DFT results

DFT-r2SCAN predicts that titanium orthosilicate (TiSiO4) in F-43m, #216 (at 6 GPa) has an average electron effective mass of 3.50 mₑ.
DFT-r2SCAN gives a two-dimensional (2D) nanosheet of ordered MoS1.5Se0.5 an average electron effective mass of 0.45 mₑ.
DFT-PBE predicts that ordered Ge0.5Si0.5O2 in P21/c, #14 (+1.2% biaxial strain in the (010) plane) has an average electron effective mass of 0.32 mₑ.
DFT-PBE predicts that K2TaSbO6 in Fm-3m has an average electron effective mass of 0.35 mₑ.